First-principles data

According to DFT-r2SCAN, La$_{3}$Ag$_{3}$Au in Imm2, #44 has an Au 5d electron count per atom (filled states) of 9.6 and an occupied Au 5d band centre relative to E$_{F}$ of -4.89 eV. According to DFT-r2SCAN, skutterudite NdRu₄Sb₁₂ has a Nd 5d electron count per atom (filled states) of 2.1, an occupied Nd 5d band centre relative to E$_{F}$ of -2.60 eV, a Ru 4d electron count per atom (filled states) of 7.6, an occupied Ru 4d band centre relative to E$_{F}$ of -1.90 eV, a Sb 5s electron count per atom (filled states) of 1.6 and an occupied Sb 5s band centre relative to E$_{F}$ of -9.08 eV. At the DFT-r2SCAN level, KNa$_{4}$Cu$_{3}$F$_{12}$ in Im-3, #204 shows a K 3p electron count per atom (filled states) of 6.0, an occupied K 3p band centre relative to E$_{F}$ of -11.69 eV, a Cu 3d electron count per atom (filled states) of 8.8, an occupied Cu 3d band centre relative to E$_{F}$ of -2.19 eV, a F 2p electron count per atom (filled states) of 5.7 and an occupied F 2p band centre relative to E$_{F}$ of -3.28 eV. At the DFT-r2SCAN level, La$_{4}$NiGe$_{2}$ in P2$_{1}$/m, #11 shows a Ge 4s electron count per atom (filled states) of 1.4, an occupied Ge 4s band centre relative to E$_{F}$ of -8.01 eV, a Ge 4p electron count per atom (filled states) of 3.0 and an occupied Ge 4p band centre relative to E$_{F}$ of -1.80 eV. According to r2SCAN+rVV10, RbCdSnCl$_{5}$ in C2/c, #15 has a Rb 4p electron count per atom (filled states) of 6.0, a mean energy of the filled rubidium 4p states measured from the valence band edge of -10.04 eV, a Cd 4d electron count per atom (filled states) of 10, a mean energy of the filled cadmium 4d states measured from the valence band edge of -8.17 eV, a Sn 5s electron count per atom (filled states) of 2.0 and a mean energy of the filled tin 5s states measured from the valence band edge of -4.66 eV. According to DFT-r2SCAN, Zr3Pt12Ga in P4/mmm has a Zr 4d electron count per atom (filled states) of 2.9, an occupied Zr 4d band centre relative to E$_{F}$ of -3.92 eV, a Pt 5d electron count per atom (filled states) of 9.0, an occupied Pt 5d band centre relative to E$_{F}$ of -3.67 eV, a Ga 4s electron count per atom (filled states) of 1.3 and an occupied Ga 4s band centre relative to E$_{F}$ of -6.93 eV. At the DFT-r2SCAN level, LaVO2(IO3)4·H2O in P21 shows a La 5d electron count per atom (filled states) of 1.1, a mean energy of the filled lanthanum 5d states measured from the valence band edge of -3.06 eV, a La 4f electron count per atom (filled states) of 0.2, a mean energy of the filled lanthanum 4f states measured from the valence band edge of -1.85 eV, a V 3d electron count per atom (filled states) of 2.9 and a mean energy of the filled vanadium 3d states measured from the valence band edge of -2.77 eV. According to DFT-r2SCAN, ordered Ba$_{0.5}$Sr$_{0.5}$ZnGe in P-3m1, #164 has a Ge 4p electron count per atom (filled states) of 4.2 and an occupied Ge 4p band centre relative to E$_{F}$ of -1.92 eV. At the DFT-r2SCAN level, Sc3Zr2TaN6 in C2/m shows a Sc 3d electron count per atom (filled states) of 1.5, an occupied Sc 3d band centre relative to E$_{F}$ of -4.16 eV, a Zr 4d electron count per atom (filled states) of 2.4, an occupied Zr 4d band centre relative to E$_{F}$ of -4.47 eV, a Ta 5d electron count per atom (filled states) of 3.1 and an occupied Ta 5d band centre relative to E$_{F}$ of -4.50 eV. According to DFT-r2SCAN, ScCo2RuB in P4/mmm has a Sc 3d electron count per atom (filled states) of 1.8, an occupied Sc 3d band centre relative to E$_{F}$ of -2.00 eV, a Co 3d electron count per atom (filled states) of 7.8, an occupied Co 3d band centre relative to E$_{F}$ of -1.92 eV, a Ru 4d electron count per atom (filled states) of 7.4 and an occupied Ru 4d band centre relative to E$_{F}$ of -2.34 eV. According to DFT-r2SCAN, BaRh$_{3}$Ge$_{6}$ in Cmcm, #63 has a Ba 5p electron count per atom (filled states) of 5.9, an occupied Ba 5p band centre relative to E$_{F}$ of -13.65 eV, a Rh 4d electron count per atom (filled states) of 8.4, an occupied Rh 4d band centre relative to E$_{F}$ of -3.34 eV, a Ge 4s electron count per atom (filled states) of 1.5 and an occupied Ge 4s band centre relative to E$_{F}$ of -8.65 eV. According to DFT-r2SCAN, Na2Ga2As3 in P21/c has a Ga 4s electron count per atom (filled states) of 1.1, a mean energy of the filled gallium 4s states measured from the valence band edge of -6.36 eV, a Ga 4p electron count per atom (filled states) of 1.9, an As 4s electron count per atom (filled states) of 1.6, a mean energy of the filled arsenic 4s states measured from the valence band edge of -9.99 eV and an As 4p electron count per atom (filled states) of 3.9. According to DFT-r2SCAN, Sr2FeN2 in C2/m has a Fe 3d electron count per atom (filled states) of 6.4, a mean energy of the filled iron 3d states measured from the valence band edge of -3.02 eV, a N 2p electron count per atom (filled states) of 4.6 and a mean energy of the filled nitrogen 2p states measured from the valence band edge of -2.90 eV. At the DFT-r2SCAN level, La2Cu5Si3 in Ibam shows a Si 3p electron count per atom (filled states) of 3.3 and an occupied Si 3p band centre relative to E$_{F}$ of -2.88 eV. At the DFT-r2SCAN level, KTaP$_{2}$O$_{6}$(P$_{2}$O$_{7}$) in P2$_{1}$2$_{1}$2$_{1}$, #19 shows an O 2p electron count per atom (filled states) of 5.0 and a mean energy of the filled oxygen 2p states measured from the valence band edge of -2.87 eV. According to r2SCAN+rVV10, Cs$_{4}$TlCe$_{3}$Se$_{8}$ in R-3m, #166 has a Cs 5p electron count per atom (filled states) of 6.0, an occupied Cs 5p band centre relative to E$_{F}$ of -8.96 eV, a Tl 6s electron count per atom (filled states) of 1.6, an occupied Tl 6s band centre relative to E$_{F}$ of -5.03 eV, a Tl 6p electron count per atom (filled states) of 1.3 and a Ce 5d electron count per atom (filled states) of 1.8. According to DFT-r2SCAN, Ba$_{2}$Au$_{7}$Sb in P-4m2, #115 has a Sb 5p electron count per atom (filled states) of 3.8 and an occupied Sb 5p band centre relative to E$_{F}$ of -3.19 eV. At the DFT-r2SCAN level, CaAg$_{5}$Zn$_{7}$ in Imm2, #44 shows an Ag 4d electron count per atom (filled states) of 9.9, an occupied Ag 4d band centre relative to E$_{F}$ of -5.32 eV, a Zn 3d electron count per atom (filled states) of 10 and an occupied Zn 3d band centre relative to E$_{F}$ of -7.57 eV. According to DFT-r2SCAN, Zr$_{6}$PtBi$_{2}$ in P-62m, #189 has a Bi 6p electron count per atom (filled states) of 3.6 and an occupied Bi 6p band centre relative to E$_{F}$ of -3.56 eV. At the DFT-r2SCAN level, Sr2Ag3Zn5 in P-4m2 shows an Ag 4d electron count per atom (filled states) of 9.9, an occupied Ag 4d band centre relative to E$_{F}$ of -5.05 eV, a Zn 3d electron count per atom (filled states) of 10 and an occupied Zn 3d band centre relative to E$_{F}$ of -7.41 eV. At the DFT-r2SCAN level, Sr$_{2}$RhPd$_{3}$In$_{4}$ in P-4m2, #115 shows an In 5p electron count per atom (filled states) of 2.2 and an occupied In 5p band centre relative to E$_{F}$ of -2.55 eV. At the r2SCAN+rVV10 level, La$_{6}$Sb$_{2}$As$_{3}$Se in C2/m, #12 shows a La 5d electron count per atom (filled states) of 1.9, a La 4f electron count per atom (filled states) of 0.2, an occupied La 4f band centre relative to E$_{F}$ of -1.91 eV, a Sb 5s electron count per atom (filled states) of 1.5, an occupied Sb 5s band centre relative to E$_{F}$ of -8.87 eV and a Sb 5p electron count per atom (filled states) of 3.7. According to r2SCAN+U, PbVF$_{5}$ in I4/m, #87 has a Pb 6s electron count per atom (filled states) of 1.9, a mean energy of the filled lead 6s states measured from the valence band edge of -6.72 eV, a Pb 6p electron count per atom (filled states) of 0.6, a mean energy of the filled lead 6p states measured from the valence band edge of -5.65 eV, a V 3d electron count per atom (filled states) of 2.9 and a mean energy of the filled vanadium 3d states measured from the valence band edge of -2.62 eV. At the DFT-r2SCAN level, LaY$_{2}$Ru in Pnma, #62 shows a La 5d electron count per atom (filled states) of 2.4, an occupied La 5d band centre relative to E$_{F}$ of -1.74 eV, a La 4f electron count per atom (filled states) of 0.2, an occupied La 4f band centre relative to E$_{F}$ of -1.70 eV, an Y 4d electron count per atom (filled states) of 1.9 and an occupied Y 4d band centre relative to E$_{F}$ of -1.40 eV. At the DFT-r2SCAN level, YZn$_{4}$Ga$_{2}$ in Cmmm, #65 shows a Ga 4p electron count per atom (filled states) of 3.0 and an occupied Ga 4p band centre relative to E$_{F}$ of -3.45 eV. At the DFT-r2SCAN level, VW$_{3}$Mo$_{4}$ in Pmmm, #47 shows a V 3d electron count per atom (filled states) of 3.8, an occupied V 3d band centre relative to E$_{F}$ of -1.87 eV, a W 5d electron count per atom (filled states) of 4.8, an occupied W 5d band centre relative to E$_{F}$ of -3.01 eV, a Mo 4d electron count per atom (filled states) of 5.3 and an occupied Mo 4d band centre relative to E$_{F}$ of -2.82 eV. At the r2SCAN+rVV10 level, AgSr₂N in R3m shows an Ag 4d electron count per atom (filled states) of 9.9, a mean energy of the filled silver 4d states measured from the valence band edge of -4.26 eV, a N 2p electron count per atom (filled states) of 4.8 and a mean energy of the filled nitrogen 2p states measured from the valence band edge of -0.92 eV. According to DFT-r2SCAN, PbPtPuO$_{6}$ in P-31c, #163 has a Pb 6s electron count per atom (filled states) of 1.8, a mean energy of the filled lead 6s states measured from the valence band edge of -6.01 eV, a Pb 6p electron count per atom (filled states) of 0.8, a mean energy of the filled lead 6p states measured from the valence band edge of -4.24 eV, a Pt 5d electron count per atom (filled states) of 7.6 and a mean energy of the filled platinum 5d states measured from the valence band edge of -4.57 eV. At the DFT-r2SCAN level, Y2Ir4Ga3Sn in P-4m2 shows an Y 4d electron count per atom (filled states) of 1.8, an occupied Y 4d band centre relative to E$_{F}$ of -2.87 eV, an Ir 5d electron count per atom (filled states) of 8.1, an occupied Ir 5d band centre relative to E$_{F}$ of -2.72 eV, a Ga 4s electron count per atom (filled states) of 1.1 and an occupied Ga 4s band centre relative to E$_{F}$ of -7.27 eV. According to DFT-r2SCAN, YAcGeO$_{5}$ in C2/c, #15 has a Ge 4s electron count per atom (filled states) of 0.5, a mean energy of the filled germanium 4s states measured from the valence band edge of -6.68 eV, a Ge 4p electron count per atom (filled states) of 1.0, a mean energy of the filled germanium 4p states measured from the valence band edge of -3.89 eV, an O 2p electron count per atom (filled states) of 4.9 and a mean energy of the filled oxygen 2p states measured from the valence band edge of -2.00 eV. According to DFT-r2SCAN, Ca$_{2}$Rh$_{4}$GeAs$_{3}$ in P-4m2, #115 has a Rh 4d electron count per atom (filled states) of 8.4, an occupied Rh 4d band centre relative to E$_{F}$ of -2.98 eV, a Ge 4s electron count per atom (filled states) of 1.5, an occupied Ge 4s band centre relative to E$_{F}$ of -9.22 eV, a Ge 4p electron count per atom (filled states) of 2.9 and an occupied Ge 4p band centre relative to E$_{F}$ of -3.74 eV. At the DFT-r2SCAN level, Ba$_{4}$Nb$_{2}$TeO$_{12}$ in R3m, #160 shows a Ba 5p electron count per atom (filled states) of 5.9, a mean energy of the filled barium 5p states measured from the valence band edge of -10.24 eV, a Nb 4d electron count per atom (filled states) of 2.7, a mean energy of the filled niobium 4d states measured from the valence band edge of -3.34 eV, a Te 5s electron count per atom (filled states) of 0.7 and a mean energy of the filled tellurium 5s states measured from the valence band edge of -8.89 eV.